Simulation summary

Q: What does HISS give for indium-site germanium (site 4 of 4) in CdIn4P4S in R3m, rhombohedral (1 out of 16) (remark: doubtful)?
A: The theoretical largest spacing between adjacent energy levels near the Fermi level is 1.140 eV, the total spin moment m_s of the cell is 0.250 Bohr magnetons and the maximum local spin moment is 0.037 Bohr magnetons.

Task: estimate the mBEEF result for Cd3HgZn2Se6 in Cm.
Answer: theoretical largest spacing between adjacent energy levels near the Fermi level 0.998 eV and theoretical E_LUMO − E_HOMO 0.998 eV

Task: estimate the HSE06 result for a neutral gallium-site vacancy in CrGaB2O6 in R-3, rhombohedral (calculated in a cell of 40 atoms) (remark: doubtful).
Answer: theoretical largest spacing between adjacent energy levels near the Fermi level 2.006 eV

Q: What does HSE06 give for zinc-site indium in stannite-type CZGS (1 out of 5)?
A: The theoretical largest spacing between adjacent energy levels near the Fermi level is 1.294 eV and the theoretical E_LUMO − E_HOMO is 0.000 eV.
In experiments on undoped Cu2ZnGeS4 (stannite, I-42m), the band gap is 2.25 eV (300 K, direct).